formula; space group; system; method; result
Mo2TaTi; P4mm; neutral hydrogen in an interstitial position, 32-atom supercell; BEEF-vdW; average DOS within approximately ±0.4 eV of the Fermi level 0.959 states/eV per atom
In3NP2; Imm2; silicon at the phosphorus position, substituted fraction x = 1/10; HSE06; substitutional energy 2.14 eV